Computed values

gas-phase reaction WF2 → WF + F; PBE0-D3(BJ) (remark: spin-orbit coupling is treated only roughly; a ground state's spin is unsure); interatomic distance from tungsten to the fluorine atom of the leaving ligand in the reactant 1.815 Å; total Wiberg-Mayer bond order to the leaving ligand 0.93; relaxed force constant of the breaking bond 552 N/m; Bader fragment charge of the leaving ligand before dissociation -0.66 e; vertical electronic dissociation energy (unrelaxed fragments) 563 kJ/mol